With DFT (r2SCAN), we obtain for hexagonal ditantalum nitride (P-31m, trigonal) (+2.4% uniaxial strain along [1-100], other dimensions held) a density of states within about 0.2 eV of the Fermi level of 0.343 states/eV per atom and a uniaxial stress, positive in tension of 11.09 GPa.

Calculations on CdGeRb2Se4 (I-4, tetragonal) (+4.5% shear strain between [100] and [001]) with DFT (LDA) yield a theoretical smallest direct gap of 1.367 eV.

With SevenNet-0 (machine-learned potential), we obtain for CuH6IrLi2 (P-3m1, trigonal) a lowest optical phonon at the zone centre (negative if imaginary) of -48.73 cm⁻¹.

Calculations on CaTiAs2O8 (C2/m) with DFT (r2SCAN) yield a median energy of the optical transitions of 8.210 eV.

With LAK, we obtain for Fr3Lu2S6Y (C2/m, monoclinic) a theoretical smallest direct gap of 2.976 eV.

With hybrid DFT (HSE06), we obtain for Cr4Cu2CN (Pmm2) (+1.5% uniaxial strain along [001]) (remark: doubtful: the run may have ended in a false, metastable or unconverged electronic or spin state) a net magnetic moment of 0.00 μB/atom.

Calculations on A-type yttrium oxide (P-3m1, trigonal) (-3.6% uniaxial strain along [1-100]) with PET-OMat-S (machine-learned potential) yield an energy relative to the unstrained cell of 4.504 meV/atom and a uniaxial stress, positive in tension of -3.264 GPa.

Calculations on CuFeGe (Cmcm, orthorhombic) with PBEsol+DMFT yield a largest lasting moment of a d shell in the paramagnet of 1.278 μB, a largest instantaneous moment of a d shell of 2.082 μB and a mass enhancement of the quasiparticles of 3.011.

With vdW-DF2, we obtain for Hf4MgNi6Ti (Imm2, orthorhombic) (+0.5% biaxial strain in the (001) plane) a theoretical band gap of 0.00 eV.

Calculations on anatase (titanium dioxide) (+1% biaxial strain in the (001) plane) with B3LYP yield a theoretical band gap of 3.87 eV. Experimentally, unstrained TiO2 (anatase, I41/amd) has a band gap of 3.2 eV (bulk).

With DFT (LDA), we obtain for Ba2FeNi3P8 (P-4m2, tetragonal) a net magnetic moment of 0.07 μB/atom.

With r²SCAN+rVV10, we obtain for C4HfSi3 (P-43m, cubic) (Imm2 order with 50% unlike pairs) a volume of 11.6 Å³/atom.

Calculations on carbon disulfide (P42/mnm, tetragonal) with HSE12s (remark: doubtful) yield a hole mass (harmonic mean over directions) of 1.145 m_e.

With PBEsol+DMFT, we obtain for FeLiMgO3 (Imm2, orthorhombic) a theoretical band gap of 3.56 eV.

With DFT-PBEsol, we obtain for Ir3NiPt2 (C2/m, monoclinic) a volume of 13.8 Å³/atom.

Calculations on Ba2GeTe3 (P-3m1, trigonal) (on the lattice of Ba2SnTe3) with rVV10 yield a theoretical band gap of 1.07 eV.

With DFT-PBEsol, we obtain for AsGaNi5 (P4/mmm, tetragonal) a formation energy of -0.30 eV/atom.

Calculations on Fe2SnTi (P4/mmm, tetragonal) with rVV10 yield a lowest optical phonon at the zone centre (negative if imaginary) of 147.1 cm⁻¹.

With DFT (r2SCAN), we obtain for Al2B2InPSb4 (Imm2, orthorhombic) a hole mass (harmonic mean over directions) of 0.175 m_e.

Calculations on S2Se2Te2W3 (P3m1, trigonal) (P3m1 order with 8% unlike pairs) with GW (G₀W₀@r²SCAN) yield a theoretical band gap of 0.98 eV.

Calculations on magnesium orthostannate (C2/m, monoclinic) (-0.75% uniaxial strain along [100]) with RS-DDH yield a theoretical smallest direct gap of 5.478 eV.

Calculations on NbSeBr2 (C2) with MACE-MPA-0+D3(BJ) (machine-learned potential) (remark: doubtful: it relaxed to a cell whose proportions differ from the given one's by over 8%; without LO-TO splitting) yield a highest zone-center phonon frequency of 249 cm-1.

With DFT (r2SCAN), we obtain for MoN4Zr4 (I4/m, tetragonal) a density of states within about 0.2 eV of the Fermi level of 0.209 states/eV per atom.

With DFT (r2SCAN), we obtain for C2CdZr3 (P63/mmc, hexagonal) a theoretical band gap of 0.00 eV.